* Mo at the (112̄1)[11̄00] symmetric tilt grain boundary in hcp Ru, Ru-site substitution, solute areal density 4.77 nm⁻²: DFT-r2SCAN shortest Mo–Ru interatomic distance 2.52 Å, Bader partial charge on the Mo solute 0.85 e, solute-induced expansion normal to the boundary (relative to the clean boundary) 0.03 Å